Computed values

[r2SCAN] ThBeGe in P63/mmc, #194: r2SCAN resistivity of a square wire of width 8 nm at 300 K = 47.0 uOhm cm
[r2SCAN] Y4P3 in Pm-3m, #221: r2SCAN resistivity of a square wire of width 8 nm at 300 K = 102.0 uOhm cm, weight resistivity due to phonon scattering (T = 300 K) = 276.2 μΩ cm g/cm³
[r2SCAN] LiNi2Sn in Fm-3m: r2SCAN resistivity of a square wire of width 8 nm at 300 K = 21.4 uOhm cm
[r2SCAN] PbThTe in P4/nmm: r2SCAN resistivity of a square wire of width 8 nm at 300 K = 33.8 uOhm cm
[r2SCAN] CaMg2PdAg2 in P-3m1, #164: r2SCAN resistivity of a square wire of width 8 nm at 300 K = 24.6 uOhm cm
[r2SCAN] La3Mg2Be2Si4 in Pmmm: r2SCAN resistivity of a square wire of width 8 nm at 300 K = 59.2 uOhm cm
[r2SCAN] LiPd2Cu in P4/mmm, #123: r2SCAN resistivity of a square wire of width 8 nm at 300 K = 19.0 uOhm cm
[r2SCAN] NaCl-type tin antimonide: r2SCAN resistivity of a square wire of width 8 nm at 300 K = 17.0 uOhm cm
[r2SCAN] Ru3B5 in P-6m2, #187: r2SCAN resistivity of a square wire of width 8 nm at 300 K = 21.6 uOhm cm
[r2SCAN] LaScSi2H2 in Amm2: r2SCAN resistivity of a square wire of width 8 nm at 300 K = 39.0 uOhm cm
[r2SCAN] Th3Si5H in P-62m, #189: r2SCAN resistivity of a square wire of width 8 nm at 300 K = 84.4 uOhm cm
[r2SCAN] BaGa4 in I4/mmm, #139: r2SCAN resistivity of a square wire of width 8 nm at 300 K = 41.2 uOhm cm
[r2SCAN] LaTiSi3 in P63/mmc, #194: r2SCAN resistivity of a square wire of width 8 nm at 300 K = 60.4 uOhm cm
[r2SCAN] ε-NiIn: r2SCAN resistivity of a square wire of width 8 nm at 300 K = 8.4 uOhm cm
[r2SCAN] Ti3AlH in Pm-3m: r2SCAN resistivity of a square wire of width 8 nm at 300 K = 93.8 uOhm cm
[r2SCAN] ScRh2In in Fm-3m: r2SCAN resistivity of a square wire of width 8 nm at 300 K = 54.7 uOhm cm